Calculated properties

crystal  space group  system  theory  result  experiment
NiNa4O3  #9  -  r²SCAN+U  bulk modulus 51 GPa  -
Ga2Zn4VNb  #123  -  r2SCAN  volume 14.3 Å³/atom  -
ZrHf3N4  #194  -  r2SCAN  volume 11.7 Å³/atom  -
Au4Ta3Mg3  #123  spin-orbit: if heavy  the bands' velocities (r²SCAN, with PBEsol's spin-orbit correction)  plasma energy in r2SCAN, with any correction for spin-orbit coupling 4.84 eV  -
TaMgCaN3  #9  -  r²SCANh  net moment 0.00 μB/atom  -
Pb3Bi3InTe8  R-3m  (02-21) surface  r²SCAN+rVV10  surface energy 0.33 J/m2  -
TiCdCu2Se4  #121  -  HSE06  volume 23.6 Å³/atom  -
WO3 (tungsten trioxide)  #161  -  r2SCAN  electronic permittivity 5.32; lowest optical vibration at Γ 56 cm⁻¹; highest vibration at Γ, with the longitudinal shift 1072 cm⁻¹; mean frequency of the polar vibrations 80 cm⁻¹  WO3 (P21/c): electronic permittivity 5 (300 K)